Simulation summary

Formula & Symmetry & System & Theory & Remark & Result \\
\hline
B4As3P & #215 & - & r²SCAN & - & calculated Eg 1.36 eV \\
Co5Pd3 & #160 & - & r²SCAN & - & unit cell dimension a 2.624 Å; length of lattice vector c 50.62 Å; calculated density 10.13 g cm⁻³; mean nearest-neighbour (NN) spacing 2.536 Å; shortest interatomic distance 2.449 Å \\
beta-NaFeO2-type magnesium tin nitride & - & (100) face, slab thickness = 14.8 Å & HISS & - & ionisation energy 5.68 eV \\
IrCo2Ag & #166 & - & MS-B86bl & - & DOS within ~0.4 eV of EF 0.906 states/eV per atom; spin polarisation in the vicinity of the Fermi level -42.49 %; maximum local spin moment 1.866 μB \\
Ca2Au6Sb & P-3m1 & - & PBEsol & - & volume per atom 21.2 Å³/atom \\
orthorhombic copper germanium selenide & - & Mn_Cu, 1/10 substitution & PBEsol+DMFT & - & maximum long-time d-shell magnetic moment in the paramagnetic phase 4.389 μB; largest instantaneous d-shell moment m_inst 4.441 μB \\
TaFe4Cd & #216 & - & PBEsol & - & DOS within ~0.4 eV of EF 0.802 states/eV per atom; spin polarisation in the vicinity of the Fermi level -6.88 %; maximum local spin moment 1.659 μB \\
Sc5Pd4Si6 & #12 & O_i⁰, 30 atoms/cell & AM05 & - & DOS within ~0.4 eV of EF 0.364 states/eV per atom \\
Sc2PdAu & #123 & (110) face, slab thickness = 9.4 Å & HSE06 & doubtful: it includes the strain energy of another functional's geometry & specific surface energy 1.22 J m⁻² \\
Sr3CaAu2P2 & #8 & - & HSE06 & - & calculated Eg 1.03 eV \\
zinc-blende ZnSe & F-43m & Ru substituting for Zn, 1 in 16 & PBEsol & doubtful: a missing or small moment may come from starting with too little spin, or none & total spin magnetic moment of the cell 2 μB; maximum local spin moment 1.146 μB \\
YNi4Sb2 & #136 & (100) face, slab thickness = 11.1 Å & LDA & doubtful: it includes the strain energy of another functional's geometry & specific surface energy 1.44 J m⁻² \\
W2Pt4Ni3 & C2/m & - & BLYP & doubtful: it includes the strain energy of another functional's geometry & formation energy per atom -0.18 eV/atom \\
Ca5CoO6 & #12 & v_Ca⁰ (site 1 of 3), 36 atoms/cell & SOGGA11 & - & calculated ε(lowest unoccupied) − ε(highest occupied) 0.000 eV \\
FeCoPt4Ni4 & #99 & - & HISS & - & magnetic moment 1.11 μ_B/atom \\
Zn3BN3 & #123 & - & r²SCAN & - & DOS within ~0.4 eV of EF 0.046 states/eV per atom \\